{"formula": "interstitial H in amorphous In2O3 (in cells of 150 atoms)", "xc": "DFT-HSE06", "remark": "a learned potential made the glass; probably too shallow; leaves out levels buried in the valence band", "std. dev. over sites of the occupied H KS level, charge -1 [eV]": 0.19}
{"formula": "H at an interstitial site in amorphous In-Sn oxide (In:Sn = 1:1 at. ratio)", "xc": "HISS", "remark": "a learned potential made the glass; leaves out levels buried in the valence band", "std. dev. over sites of the occupied H KS level, charge -1 [eV]": 0.30}
{"formula": "H at an interstitial site in amorphous In-Ti oxide (In:Ti = 5:1 at. ratio)", "xc": "DD-PBE0", "remark": "a learned potential made the glass; leaves out levels buried in the valence band", "std. dev. over sites of the occupied H KS level, charge -1 [eV]": 0.17}
{"formula": "interstitial H in amorphous In-Si oxide (In:Si = 14:1)", "xc": "HISS", "remark": "a learned potential made the glass; leaves out levels buried in the valence band", "std. dev. over sites of the occupied H KS level, charge -1 [eV]": 0.22}